Compound, System, Theory, Remark, Activation energy from the adsorbed state [eV], Transition-state energy referenced to the reactants at infinite separation [eV]
(1̄11) facet of monoclinic HfO₂ bearing 2.3 terminal and 2.3 bridging hydroxyl (OH) groups per square nanometer, "reaction OH* + BuSH → SBu* + H2O (BuSH = butanethiol), lateral cell area: 1.31 nm²", r2SCAN+rVV10, this method missed its lab check on barriers; a lower path may exist, 0.33, -0.92